Simulation summary

According to TPSS, AgCu$_{4}$Sn (space group F$\bar{4}$3m, no. 216) (remark: doubtful: it includes the strain energy of another functional's geometry) has a formation enthalpy of 0.00 eV/atom.